At the GGA-PBEsol level, Rh5/MoS<sub>2</sub> monolayer, freestanding, with 1 in 16 top S atoms vacant (no chemical reaction with the support) (remark: the same calculation in r2SCAN+rVV10 missed its lab check) shows an energy of the heaped or upright form less the flat-lying form of 0.16 eV.
According to r²SCAN+rVV10, a 5-atom Cu cluster on Ru(0001), with a full layer of H in fcc hollows (no chemical reaction with the support) (remark: this method missed its lab check) has an energy of the heaped or upright form less the flat-lying form of 0.12 eV.
At the rev-vdW-DF2 level, 2-atom Sn cluster on α-cristobalite SiO<sub>2</sub>(101) with 4.9 F per 100 Å² (no chemical reaction with the support) (remark: the same calculation in r2SCAN+rVV10 missed its lab check; the flat form isn't level) shows an energy of the heaped or upright form less the flat-lying form of 0.01 eV.
According to HSE06+D3(BJ)//r²SCAN+rVV10, 4-atom Sb nanocluster on ML h-BN (no chemical reaction with the support) (remark: the same calculation in r2SCAN+rVV10 missed its lab check) has an energy of the heaped or upright form less the flat-lying form of -1.68 eV.
At the RPBE level, a 5-atom cobalt nucleus on the clean TiN(100) surface (no chemical reaction with the support) (remark: the same calculation in r2SCAN+rVV10 missed its lab check) shows an energy of the heaped or upright form less the flat-lying form of -1.05 eV.
At the RPBE level, a 5-atom Rh cluster on bare W-terminated WC(0001) (no chemical reaction with the support) (remark: the same calculation in r2SCAN+rVV10 missed its lab check; a larger cell may hold a lower, longer shape) shows an energy of the heaped or upright form less the flat-lying form of 2.66 eV.
At the r²SCAN+rVV10 level, a 6-atom In cluster on bare α-Al2O3(0001) (unreacted with the surface) (remark: this method missed its lab check; the flat form isn't level) shows an energy of the heaped or upright form less the flat-lying form of -0.07 eV.
According to r²SCAN+rVV10, Au_5 on clean monoclinic HfO<sub>2</sub>(-111) (no chemical reaction with the support) (remark: this method missed its lab check; rests on an intact structure that is metastable against reacting with the surface) has an energy of the heaped or upright form less the flat-lying form of 0.01 eV.
At the rev-vdW-DF2 level, a 5-atom Cu cluster on bare bixbyite In2O3(111) (unreacted with the surface) (remark: the same calculation in r2SCAN+rVV10 missed its lab check) shows an energy of the heaped or upright form less the flat-lying form of -0.22 eV.
According to r²SCAN+rVV10, a 3-atom Co cluster on bare MgO(100) (unreacted with the surface) (remark: this method missed its lab check; the flat form isn't level) has an energy of the heaped or upright form less the flat-lying form of -0.22 eV.
According to GGA-PBEsol, supported Cu_6 cluster on bare β-phase Si<sub>3</sub>N<sub>4</sub>(0001) (no chemical reaction with the support) (remark: the same calculation in r2SCAN+rVV10 missed its lab check; the surface is metastable, as it has a lower form) has an energy of the heaped or upright form less the flat-lying form of 0.11 eV.
At the rev-vdW-DF2 level, a 3-atom gold nucleus on the clean GaN(10-10) surface (no chemical reaction with the support) (remark: the same calculation in r2SCAN+rVV10 missed its lab check; the flat form isn't level) shows an energy of the heaped or upright form less the flat-lying form of 0.51 eV.